Calculated properties

At the PBEsol level, the (11-20) surface of In2PSb (space group R3m) (6.6 Å film) shows a surface energy of 0.5 J/m^2.

According to PBEsol, the (110) facet of CsCl-type CsBr (space group Pm$\bar{3}$m) (15.0 Å thick film) has a surface energy of 0.2 J/m^2.

At the SevenNet-l3i5 (machine-learned potential) level, the (010) facet of ordered In$_{0.5}$Al$_{0.25}$Ga$_{0.25}$P (space group Cm) (6.1 Å thick film) shows a surface energy of 0.7 J/m^2.

Measurements on Al2O3 (phase not stated) find a mean surface energy of 0.905 J/m² (polycrystal). According to rigid-ion Morse (force field), the (100) facet of theta-Al$_2$O$_3$ (17.4 Å thick film) has a surface energy of 1.7 J/m^2.

At the r2SCAN level, the (111) facet of cubic Ag$_2$O (5.4 Å thick film) shows a surface energy of 0.7 J/m^2.

At the PET-OMat-S (machine-learned potential) level, the (110) facet of ordered Hf$_{0.5}$Ti$_{0.5}$GeSi (space group F222) (6.5 Å thick film) shows a surface energy of 1.4 J/m^2.

According to PBEsol, the (100) facet of TaW intermetallic (space group Cmmm) (4.8 Å thick film) has a surface energy of 3.7 J/m^2.

According to CHGNet 0.3.0 (machine-learned potential), the (001) facet of strontianite (SrCO$_3$) (12.6 Å thick film) has a surface energy of 0.4 J/m^2.

According to PET-OMat-S (machine-learned potential), the (11-20) surface of Ni2AsI (space group P-6m2) (5.6 Å film) has a surface energy of 0.3 J/m^2.

According to PBEsol, the (101) facet of cobalt nickel silicide (CoNiSi$_4$) (space group P4/mmm) (6.2 Å thick film) has a surface energy of 1.5 J/m^2.

At the LDA level, the (001) facet of CdAl$_5$ intermetallic (space group P2/m) (14.4 Å thick film) (remark: doubtful: it includes the strain energy of another functional's geometry) shows a surface energy of 0.9 J/m^2.

According to PBEsol, the (100) facet of yttrium iron silicide (YFe$_2$Si$_2$) (space group I4/mmm) (3.9 Å thick film) (remark: doubtful) has a surface energy of 2.4 J/m^2.

At the MACE-MPA-0 (machine-learned potential) level, the (11$\bar{2}$0) facet of barium aluminum phosphide (BaAl$_2$P$_2$) (space group P6$_3$/mmc) (7.9 Å thick film) shows a surface energy of 0.6 J/m^2.

According to MACE-MPA-0 (machine-learned potential), the (110) facet of zinc blende BP (16.1 Å thick film) has a surface energy of 1.7 J/m^2.

At the r2SCAN+D3(BJ) level, the (11-20) surface of GaAl3Sb4 (space group R3m) (4.4 Å film) (remark: doubtful: it includes the strain energy of another functional's geometry) shows a surface energy of 0.6 J/m^2.

According to PBE+D4, the (110) facet of zinc blende AlAs (space group F$\bar{4}$3m) (4.1 Å thick film) (remark: doubtful: it includes the strain energy of another functional's geometry) has a surface energy of 0.8 J/m^2.

As measured, the (110) surface of GaAs (F-43m) has a surface energy of 0.76 J/m² ((110) face, fracture surface energy). At the MACE-MPA-0 (machine-learned potential) level, the (110) facet of zinc blende GaAs (space group F$\bar{4}$3m) (22.0 Å thick film) shows a surface energy of 0.6 J/m^2.

At the PBE level, the (100) facet of lanthanum rhodium germanide (LaRhGe$_3$) (space group I4mm) (6.7 Å thick film) shows a surface energy of 0.9 J/m^2.

At the MACE-MPA-0 (machine-learned potential) level, the (11$\bar{2}$0) facet of ordered Cd$_{0.5}$Mg$_{0.5}$S$_{0.5}$Se$_{0.5}$ (space group P3m1) (4.2 Å thick film) shows a surface energy of 0.3 J/m^2.

When Au (fcc, Fm-3m) is measured, the mean surface energy is 1.4 J/m² (solid surface tension). At the optB88-vdW level, the (110) facet of Au (space group Im$\bar{3}$m) (4.6 Å thick film) shows a surface energy of 1.3 J/m^2.

According to PET-OMat-S (machine-learned potential), the (110) facet of WGeSi (space group I4mm) (4.6 Å thick film) has a surface energy of 1.7 J/m^2.

At the r2SCAN level, the (110) facet of cubic KBH$_4$ (space group F$\bar{4}$3m) (4.7 Å thick film) (remark: doubtful: it includes the strain energy of another functional's geometry) shows a surface energy of 0.2 J/m^2.

According to PBE, the (101) facet of strontium iron arsenide (SrFe$_2$As$_2$) (space group I4/mmm) (11.3 Å thick film) (remark: doubtful) has a surface energy of 1.2 J/m^2.

At the PET-OMat-S (machine-learned potential) level, the (100) facet of ordered InSe$_{0.5}$S$_{0.5}$ (space group Pmn2$_1$) (4.0 Å thick film) shows a surface energy of 0.2 J/m^2.